TaSe2 in R-3m
functional: rev-vdW-DF2
net moment: 0.00 μB per atom

Li5Mg5Ga2 in C2/m
functional: r²SCAN
width of the hyperbolic range of photon energy: 0.00 eV
chroma C*: 2
lightness L*: 90
redness a*: -1
yellowness b*: 2
least plasma energy over polarisations: 4.54 eV

AsSbSn in P4/nmm, no. 129
functional: r²SCAN+rVV10
mean ε2 of the transitions between bands from 800 to 2500 nm: 90.4
mean absorption of a small sphere in water from 700 to 1350 nm: 1.6 μm² per μm³
mean absorption of a small sphere in water from 400 to 700 nm: 5.4 μm² per μm³

Fe5O6 in P21, no. 4
functional: r²SCAN+U
shear modulus: 50 GPa
Young's modulus: 135 GPa